DFT results

crystal  space group  system  theory  remark  computed bandgap [eV]  experiment
GaAlSe3  Cmc21  -  HSE06+D3(BJ)  -  1.76  -
hexagonal ScIrSn (10-10) surface  P-62m  19.5 Å film  r2SCAN+D3(BJ)  -  0.00  -
rhombohedral CrWN2 (11-20) surface  R3m  7.1 Å film  PBEsol+DMFT  not the ground state  0.00  -
monoclinic Cd2HgSe2Te (0 1 0) surface  Cm  8.8 Å film  DFT-PBEsol  -  1.07  -
monoclinic Ag5Au2  C2/m  -  vdW-DF  -  0.00  -
orthorhombic Nb4Pt  Fmmm  -  DFT-r2SCAN  -  0.00  -
tetragonal LaAu2Ag2  I4/mmm  -  DFT-HSE06  -  0.00  -
trigonal Co2NiTe6  P-31m  2D slab, 2 layers  PBEsol+DMFT  -  0.00  -
orthorhombic RuRhPtAl3  Amm2  -  DFT-HSE06  -  0.00  -
rhombohedral Mn3Ge  R-3m  -  PBEsol+SOC  -  0.00  Mn3Ge (phase not stated): band gap 0 eV (a metal, no gap)
SrPd2Sb2  -  (100)-oriented film, about 14 Å thick, with Cu for the outermost Pd  DFT-HSE06  -  0.00  -
trigonal La9CoNi2Bi3  P-3m1  -  DFT-r2SCAN  -  0.00  -